{"compound": "bare TiN(100) surface", "system": "surface Ti atom (bonded to 5 N, and to O of the adsorbate; 0.1 Å below the adsorbate-free surface's top heavy atom; one of 2 alike) beside intact adsorbed CF3COOH, coverage 0.86 × 10¹⁴ cm⁻²", "method": "r2SCAN on r2SCAN+rVV10 geometries", "remark": "at best metastable, as a reacted form is lower", "ground-state partial charge on Ti from Bader analysis [e]": 1.86, "final-state Bader charge of Ti, including the core-hole charge [e]": 1.48, "difference between the highest and lowest initial-state Ti 2p3/2 shifts of like atoms [eV]": 0.22}
{"compound": "bare C54-TiSi2(001)", "system": "surface Ti atom (bonded to H and 8 Si, and to C of the adsorbate; level with the adsorbate-free surface's top heavy atom) beside reacted Ta(NMe2)5 (split into C8H24N4Ta (on Si and Ti) and C2H6N (on Ti)), coverage 0.64 per nm²", "method": "r2SCAN on r2SCAN+rVV10 geometries", "remark": "the thin slab distorts; the surface is metastable, as it has a lower form; other products may be lower", "ground-state partial charge on Ti from Bader analysis [e]": 1.24, "final-state Bader charge of Ti, including the core-hole charge [e]": 0.83}